a shorted capacitor of tetragonal (P4mm) PbTiO3 (001) between Cr(001) electrodes (16 cation planes thick, ending in TiO2 below and PbO above, bcc Cr strained to fit the film, abrupt single-domain model) was studied in spin-polarized r2SCAN+rVV10 on geometries relaxed without spin (remark: not checked against measurements; an energy is sensitive to spin), where its energy difference between the polarities (polarized up minus down) equals -0.29 J/m².
Within LAK on r2SCAN geometries, an O atom (bonded to 3 In and 1 Zn; 2.88 Å from the defect) at interstitial H (charge -1; as H on metal; nearest metals Zn at 1.7 Å, In at 2.0 Å, Zn at 2.5 Å, Zn at 3.2 Å and In at 3.3 Å) in a-In-Zn-O (cation ratio In:Zn = 5:1) (remark: such values missed their lab check; a learned potential made the glass; usually not the lowest form at this charge) is found to have a quadrupole coupling C_Q of ¹⁷O of 2.08 MHz.
C₂H₅ on Ru(0001) with 9.8 preadsorbed CO per nm² (1.02 nm² surface supercell) was studied in RPBE//rev-vdW-DF2 (remark: the same calculation in rev-vdW-DF2 missed its lab check on clean surfaces), where its formation energy (against CH4(g) and H2(g)) equals 2.50 eV and its change in adsorption energy from the clean surface (positive if weaker) equals 0.86 eV.
The reaction O-SiH2(NHtBu)* + O3 → O-SiH(NHtBu)(OOOH)* (oxidant's insertion; following O-H* + SiH2(NHtBu)2 → O-SiH2(NHtBu)* + tBuNH2; the grafted Si is bonded to one O of the surface) on α-cristobalite SiO2(101) with 4.9 single silanols per nm² (1.63 nm² cell) was studied in rev-vdW-DF2//r2SCAN+rVV10 (remark: not checked against measurements), where its adsorption energy before reaction (negative if bound) equals -0.25 eV, its reaction energy (from the separated reactants to the product) equals -3.38 eV and its reaction energy (from the separated reactants to the product, at the best site found) equals -3.58 eV.
the cleavage of the Si–O bond in Si(OH)₃-OSi(CH₃)₃ (a model cluster for a silylated oxide or low-k dielectric) by aqueous OH⁻ (extra explicit waters: 3, etchant: 1 M, mechanism: associative) was studied in ωB97M-V/C-PCM//B3LYP-D4 (remark: this method missed its lab check), where its Gibbs energy barrier at 25 °C (largest rise from the reactants or any minimum reached first) equals 48.7 kJ/mol and its log10 of the Eyring rate per bond in s⁻¹ (25 °C, 1 mol/L of etchant) equals 4.3.
Within HSE06, an interstitial C defect in the near-interface region of an Al₂O₃/4H-SiC(0001) stack (0.5 Å past interface 2 into amorphous Al₂O₃ on the 4H-SiC(0001̄) C face, bonds to 1 C and 3 Si when charged +2, to 2 Al, 1 C and 1 Si when charged -4) (remark: one site in one model; includes a wider rearrangement of the stack; involves a charge that breaks a bond of the interface's own; not converged with the cell's size; this method missed its lab check; includes rebonding) is found to have a mass-weighted displacement ΔQ between the charge states (0/-2) of 12.7 amu^½ Å.
A surface O atom (bonded to Zr, and to Ga of the adsorbate; accepting an H bond from O; 0.3 Å above the adsorbate-free surface's top heavy atom) beside the adsorbed product of the step O-H* + GaMe3 → O-GaMe2* + CH4 on monoclinic ZrO₂(1̄11) hydroxylated to 4.5 bridged OH groups/nm² (surface coverage 0.75 nm⁻²) was studied in r2SCAN on r2SCAN+rVV10 geometries (remark: the product may have lower forms), where its Bader charge of O (ground state) equals -1.26 e and its Bader charge of O (with the core hole, counting its charge) equals -0.76 e.
The reaction GeCl3* → GeCl2* + Cl* (decomposition of an adsorbed fragment; the group's Cl moves to a surface Si atom that is two bonds from its site, and its Ge atom bonds to a surface Si atom that is two bonds from its site) at the two atoms of one dimer (Si-GeCl3 and Si-Cl) on otherwise adsorbate-free Si(001)-(2×1) (surface cell area 2.36 nm²) was studied in HSE06-D3(BJ)//r2SCAN+rVV10 (remark: not checked against measurements; the path was followed in a higher electronic state; the surface rearranged as it relaxed), where its reaction energy equals -1.01 eV.
Within r²SCAN, decohesion between adjacent (110) planes in gold (space group #225) (bulk interplanar distance at the cut d = 1.46 Å) is found to have a traction (at a rigid opening of 0.15 Å) of 7.61 GPa, a traction (at a rigid opening of 0.3 Å) of 11.5 GPa, a traction (at a rigid opening of 0.45 Å) of 13.2 GPa, a traction (at a rigid opening of 0.6 Å) of 13.8 GPa, a traction (at a rigid opening of 0.8 Å) of 13.3 GPa and a traction (at a rigid opening of 1.05 Å) of 11.7 GPa.
Within r²SCAN, the N-vacancy pair (N_As–V_As) in gallium arsenide (spin magnetic moments of 1 and 0 μB in charge states 0 and -1, respectively, metastable in charge state 0) (remark: one charge is never the lowest (negative U); such values missed their lab check) is found to have a relaxation energy (charge -1, from the geometry of charge 0) of 0.53 eV.
Within r²SCAN, wurtzite AlN with Zn on 16.7% of the cation sites and Ti on 16.7% of the cation sites ((0001) film at +2% biaxial strain, one quasi-random Al32Zn8Ti8N48 cell, uniform polarization reversal through the layered hexagonal structure) (remark: not checked against measurements) is found to have a switching barrier of 208.4 meV per formula unit, an energy of the reversed state relative to the start, with the dopants left in place of -2.3 meV per formula unit and a spontaneous polarization (half the charge switched along c) of 118.8 μC/cm².
A Ga atom (bonded to 4 O; 3.96 Å from the defect) at interstitial H (charge -1; as a hydroxyl; nearest metals Ga at 2.4 Å, Ga at 2.5 Å, In at 2.6 Å, Ga at 2.7 Å and In at 2.9 Å) in amorphous In-Ga-Zn oxide (In:Ga:Zn = 2:3:1) was studied in r²SCAN (remark: such values missed their lab check; a learned potential made the glass; it may ionize in a larger cell; metals trap two of the electrons, and in HSE06 such forms are almost never as stable as charge +1), where its quadrupole coupling C_Q of ⁷¹Ga equals 13.9 MHz and its field-gradient asymmetry η equals 0.31.
Within r2SCAN+rVV10, the reaction OH* + NH3 → NH2* + H2O (surface group's replacement) on hydroxylated rutile SnO2(110), with 4.7 terminal OH and 4.7 bridging OH per nm² (1.29 nm² cell) (remark: not checked against measurements; sensitive to the slab's thickness) is found to have an adsorption energy before reaction (negative if bound) of -0.58 eV and a reaction energy (from the separated reactants to the adsorbed products, before desorption) of -0.21 eV.
Within optB88-vdW on rev-vdW-DF2 geometries, an ordered monolayer of the phosphonic acid C8H19O3P (R-PO(OH)2 → RPO3H* + H*, R = octyl, H* on a surface anion) on bare tetragonal SrTiO3(001), TiO2-ended (2.2 × 10¹⁴ molecules/cm², 2 per cell) (remark: this kind of calculation missed its lab check; such changes were mostly too negative) is found to have a change in work function on coating (the step in the vacuum level, with no band bending) of -0.66 eV.
Within LAK on r2SCAN geometries, an O atom (bonded to 1 In and 2 Ga; 2.80 Å from the defect) at interstitial H (charge -1; as a hydroxyl; nearest metals Ga at 2.3 Å, Ga at 2.4 Å, In at 2.8 Å, In at 3.0 Å and In at 3.1 Å) in a-In-Ga-O (cation ratio In:Ga = 3:1) (remark: such values missed their lab check; a learned potential made the glass; it may ionize in a larger cell; metals trap two of the electrons, and in HSE06 such forms are almost never as stable as charge +1) is found to have a quadrupole coupling C_Q of ¹⁷O of -3.93 MHz.
the pre-reaction complex of the gas-phase protolysis BBr₃ + CH₃CH₂OH → BBr₂OCH₂CH₃ + HBr (total electron spin 0) was studied in ωB97X-D3(BJ), where its B-Br distance (bond that the reaction breaks) equals 1.98 Å, its B-Br Mayer bond order (bond that the reaction breaks) equals 1.18, its H-O distance (bond that the reaction breaks) equals 0.97 Å, its H-O Mayer bond order (bond that the reaction breaks) equals 0.89, its B-O distance (bond that the reaction forms) equals 1.58 Å and its B-O Mayer bond order (bond that the reaction forms) equals 0.75.
Within PBEsol on r2SCAN geometries, Os diffusion via vacancies in tantalum nitride (space group #187) (Ta-substitutional, in a pair with V_Ta, rich limits at Δμ_i = 0 or zero vacancy formation energy, whichever is reached first, without other compounds) (remark: the same calculation in r2SCAN missed its lab check; diffusion in real samples may be far faster) is found to have an activation energy of diffusion with equilibrium vacancies (Ta-rich) of 6.34 eV and an activation energy of diffusion with equilibrium vacancies (N-rich) of 3.68 eV.
A surface Hf atom (bonded to 4 F and 4 O; 2.3 Å below the adsorbate-free surface's top heavy atom) beside intact adsorbed N2H4 on fluorinated monoclinic HfO2(-111), with 18.3 F per nm² (coverage 0.76 per nm²) was studied in r2SCAN on r2SCAN+rVV10 geometries (remark: the surface is metastable, as it has a lower form; a bond of the surface opens), where its Bader charge of Hf (ground state) equals 2.73 e and its Bader charge of Hf (with the core hole, counting its charge) equals 2.91 e.
a shorted capacitor of polar (Pca21) ZrO2 (001) between W(110) electrodes (8 cation planes thick, bcc W strained to fit the film, abrupt single-domain model, polarization counted from cubic fluorite, with 1/2 H added for each outermost cation at its top interface, polarized away from the top interface) was studied in r2SCAN+rVV10 (remark: not checked against measurements), where its out-of-plane electric field in the film (negative if it opposes the polarization) equals 2.1 MV/cm.
An ordered monolayer of the phosphonic acid C6H2F5O3P (R-PO(OH)2 → RPO3H* + ½ H2, R = pentafluorophenyl) on bare Cu(100) (2.63 molecules per nm², 1 per cell) was studied in r2SCAN+rVV10 on rev-vdW-DF2 geometries (remark: not checked against measurements), where its reaction energy per molecule (from the uncoated surface and the gas, negative if favourable) equals -2.23 eV and its work function of the uncoated surface equals 4.66 eV.
Within transition-state theory with Eckart tunneling on r2SCAN-D4//ωB97X-D3(BJ), the gas-phase ligand exchange via proton transfer TaBr₅ + (CH₃)₂NNH₂ → Ta(CH₃N(CH₃)NH)Br₄ + HBr (remark: the same calculation in ωB97M-V missed its lab check on rates; overstated, as the saddle lies below the reactants) is found to have a log10 of the rate constant in cm³ molecule⁻¹ s⁻¹ (100 °C, high-pressure limit) of -15.0, a log10 of the rate constant in cm³ molecule⁻¹ s⁻¹ (200 °C, high-pressure limit) of -15.1, a log10 of the rate constant in cm³ molecule⁻¹ s⁻¹ (300 °C, high-pressure limit) of -15.1 and a log10 of the rate constant in cm³ molecule⁻¹ s⁻¹ (400 °C, high-pressure limit) of -15.1.
a parallel bilayer of GaSe-type InS in AbbA BccB stacking (bottom-up stacking notation, uppercase anions) was studied in HSE06 on r2SCAN+rVV10 geometries (remark: not checked against measurements), where its valence band maximum relative to the vacuum above (at 0.18 of the way from Γ to K) equals -6.659 eV, its share of the valence band maximum on layer 1 from the bottom equals 52 %, its share of the valence band maximum on layer 2 from the bottom equals 48 %, its conduction band minimum relative to the vacuum above (at Γ) equals -4.364 eV, its share of the conduction band minimum on layer 1 from the bottom equals 47 % and its share of the conduction band minimum on layer 2 from the bottom equals 53 %.
Within LAK on r2SCAN geometries, a Ga atom (bonded to 4 O; 3.63 Å from the defect) at an O vacancy (charge +2; the missing O was bonded to 2 In, 1 Ga and 1 Zn; nearest metals Ga at 2.1 Å, In at 2.3 Å, Zn at 2.6 Å, In at 3.1 Å and Zn at 3.3 Å) in amorphous In-Ga-Zn oxide (In:Ga:Zn = 1:2:1) (remark: such values missed their lab check; a learned potential made the glass) is found to have a quadrupole coupling C_Q of ⁷¹Ga of -16.5 MHz.
Within RPBE on r2SCAN+rVV10 geometries, a shorted capacitor of tetragonal (P4mm) PbZr0.5Ti0.5O3 (001) between Ni-ended NiAl(001) electrodes (16 cation planes thick, ending in (Zr,Ti)O2 below and PbO above, ordered alloy, CsCl-type NiAl strained to fit the film, abrupt single-domain model, polarized away from the top interface) (remark: the same calculation in HSE06 missed its lab check; carriers spilled into the film in r2SCAN+rVV10, so barriers and fields reflect a pinned band edge, not the interface) is found to have an electron barrier (interface that the polarization points away from) of 1.47 eV, an electron barrier (interface that the polarization points toward) of -0.19 eV, a hole barrier (interface that the polarization points away from) of 1.05 eV and a hole barrier (interface that the polarization points toward) of 2.71 eV.